Task: estimate the r2SCAN meta-GGA result for the Os_Si defect in β-trisilicon tetranitride (q = 0) (remark: such values missed their lab check).
Answer: initial-state N 1s binding-energy shift from the perfect crystal (one atom 1.9 Å from the defect's centre) 0.79 eV, initial-state N 1s binding-energy shift from the perfect crystal (mean over 2 atoms 2.0 Å from the defect's centre, the lower in value of 2 sorts there) -0.11 eV, initial-state N 1s binding-energy shift from the perfect crystal (one atom 2.0 Å from the defect's centre, the higher in value of 2 sorts there) 0.08 eV, initial-state N 1s binding-energy shift from the perfect crystal (one atom 2.6 Å from the defect's centre) 0.93 eV and initial-state N 1s binding-energy shift from the perfect crystal (mean over 2 atoms 3.3 Å from the defect's centre) 0.17 eV

Task: estimate the r2SCAN+rVV10//rev-vdW-DF2 result for the surface reaction CH3CH2CHC_ads → CH3CHCHC_ads + H_ads on NiAl(110), Al/Ni termination (remark: the same calculation in rev-vdW-DF2 missed its lab check).
Answer: activation barrier from the adsorbed reactant 1.03 eV

Task: estimate the a collision-limit estimate on ωB97M(2)//PBE0-D3(BJ) result for the gas-phase reaction Fe(guan)2 → Fe(guan) + guan (guan: N,N'-diisopropyl-2-dimethylamidoguanidinato) (remark: not checked against measurements; a ground state's spin is unsure).
Answer: log10 of an upper bound on the high-pressure rate constant in s⁻¹ (200 °C) -24.9, log10 of an upper bound on the high-pressure rate constant in s⁻¹ (300 °C) -16.8 and log10 of an upper bound on the high-pressure rate constant in s⁻¹ (400 °C) -11.1

Task: estimate the r2SCAN+rVV10 result for SiH3(NMe2) adsorbed on W(110), with half a layer of O in threefold hollows (2×1) (molecular adsorption, coverage 0.88 nm⁻²) (remark: partly dissociated, with a bond stretched by over 18%; at best metastable, as a reacted form is lower in r2SCAN+rVV10).
Answer: net Bader charge on the adsorbate -0.25 e and work function change on adsorption -0.75 eV